First-principles data

[TPSS] WO₂ (Pbca): DOS near EF (about ±0.4 eV) = 0.346 states/eV per atom
[r2SCAN] CrPd₂ (P2₁/m), biaxially strained by +2.4% in the (001) plane, cell otherwise fixed: DOS near EF (about ±0.4 eV) = 1.007 states/eV per atom, largest local magnetic moment (spin contribution) = 3.493 μB
[PBEsol] MnCo₂Ni₉ (I4/mmm), ordered, space group I4/mmm, 56% unlike pairs: DOS near EF (about ±0.4 eV) = 1.243 states/eV per atom, spin polarization around the Fermi energy = -56.01 %, largest local magnetic moment (spin contribution) = 3.187 μB, relative energy vs. P4/mmm ordering = 0.230 meV per atom
[PBEsol] Y₂Al₃GaN₆ (P4mm), 5 GPa: DOS near EF (about ±0.4 eV) = 0.057 states/eV per atom
[r2SCAN] ordered V₃As₀.₇₅P₀.₂₅ (Fm3̄) (remark: doubtful: the average over energy may be far from the value at the Fermi level itself, and can even change the other way): DOS near EF (about ±0.4 eV) = 0.681 states/eV per atom
[LDA] Sc₃Hf₂TaIr₆ (Cmmm): DOS near EF (about ±0.4 eV) = 0.685 states/eV per atom
[optB86b-vdW] Nb₂WHfO₈ (Cmmm): DOS near EF (about ±0.4 eV) = 0.490 states/eV per atom
[r2SCAN] Pt₂BiSbAs₂ (P2₁): DOS near EF (about ±0.4 eV) = 0.161 states/eV per atom